* calcium zinc oxide CaZnO2 (Pmmn), -2.4% isotropic strain within the (001) plane: PET-OMAD-S (machine-learned potential) ΔE vs. the undeformed cell 11.80 meV per atom, mean biaxial stress (tension positive) -6.901 GPa
* In4PbGe3Te4 (Pm), +2.25% biaxial strain in the (001) plane: HSE06+D3(BJ) (remark: doubtful) ΔE vs. the undeformed cell 5.861 meV per atom
* Sn4GeSiC2 (Pm), +4.5% uniaxial strain along [100]: SevenNet-l3i5 (machine-learned potential) ΔE vs. the undeformed cell 7.678 meV per atom, longitudinal stress in uniaxial tension (+) or compression (−) 2.296 GPa
* CoAg2SiTe4 (I-42m), +2.4% isotropic strain within the (001) plane: PET-OMat-S (machine-learned potential) ΔE vs. the undeformed cell 4.540 meV per atom, mean biaxial stress (tension positive) 1.075 GPa
* Rh-Li compound RhLi7 (Fm-3m), +2.25% [001]/[110] shear strain: PET-MAD-S 1.6 (machine-learned potential) ΔE vs. the undeformed cell 0.346 meV per atom, shear stress 0.361 GPa
* CuSr2O2I (R-3m), (0001) plane strained biaxially by -2.4%, remaining dimensions unchanged: DFT-PBEsol ΔE vs. the undeformed cell 11.81 meV per atom, mean biaxial stress (tension positive) -3.322 GPa
* B2 NiMn (Pm-3m), +1% uniaxial strain along [001]: PET-OMat-S (machine-learned potential) ΔE vs. the undeformed cell 0.185 meV per atom, longitudinal stress in uniaxial tension (+) or compression (−) 0.439 GPa
* In4AlP4Sb (R3m), +1% uniaxial strain along [0001], other dimensions held: GFN1-xTB (tight binding) ΔE vs. the undeformed cell 0.897 meV per atom, longitudinal stress in uniaxial tension (+) or compression (−) 1.081 GPa
* Mg2In3 (R-3m), -1.5% biaxial strain in the (11-20) plane: DFT-r2SCAN (remark: doubtful) ΔE vs. the undeformed cell 2.884 meV per atom
* palladium telluride PdTe5 (C2/m), +2% isotropic strain within the (001) plane: PET-OMat-S (machine-learned potential) ΔE vs. the undeformed cell 2.754 meV per atom, mean biaxial stress (tension positive) 0.662 GPa
* sodium titanium selenide NaTiSe4 (P2_1/c), (010) plane strained biaxially by +3%, remaining dimensions unchanged: r2SCAN+D3(BJ) ΔE vs. the undeformed cell 9.462 meV per atom, mean biaxial stress (tension positive) 1.969 GPa
* keatite (SiO2) (P43212), +1.2% shear strain between [001] and [110]: non-SCC DFTB (tight binding) ΔE vs. the undeformed cell 0.128 meV per atom, shear stress 0.212 GPa